[MACE-MPA-0 (machine-learned potential)] Sn6Cu4AuCo in P-3m1, trigonal: lowest optical phonon at the zone centre (negative if imaginary) = 37.71 cm⁻¹
[r²SCAN] BiAuOS in Cmme, orthorhombic, substitutional Si impurity at the Bi site, substitution level 1/8: lattice constant a = 5.651 Å, lattice constant b = 5.693 Å, lattice constant c = 9.114 Å, mean distance from the doped site to its 4 nearest neighbours = 1.717 Å, change in volume per atom = -0.627 %